First-principles data

monoclinic K2LiNi3O8 (Pm, #6) by r²SCAN+U => formation energy -1.14 eV per atom
hexagonal CaPt6C3 (P-6m2, #187) by r2SCAN meta-GGA => formation energy 0.24 eV per atom
trigonal Eu2H2O (P-3m1, #164) by r2SCAN meta-GGA => formation energy -1.58 eV per atom
monoclinic Mn5O8 (C2/m, #12) by PBE+U => formation energy -1.90 eV per atom
KZnBe3F9 (P-6c2) by r²SCAN0 => formation energy -3.38 eV per atom
orthorhombic Li5Fe6P6 (Cmm2, #35) by DFT (PBEsol) => formation energy -0.65 eV per atom
TlSrBr3 (Cmcm) by r²SCAN+rVV10 => formation energy -1.82 eV per atom
Ca2CoWO6 (P21/c) by DFT (PBE) => formation energy -2.32 eV per atom
orthorhombic Cs2SnSe3 (Cmcm, #63) by r²SCAN+rVV10 => formation energy -1.06 eV per atom
trigonal Ba8Hf3Nb4O24 (P-3m1, #164) by HSE06 hybrid DFT => formation energy -3.19 eV per atom
orthorhombic KNaNbOF5 (Pna21, #33) by r2SCAN meta-GGA => formation energy -3.24 eV per atom
LaVO4 (P6222) by r2SCAN meta-GGA => formation energy -3.22 eV per atom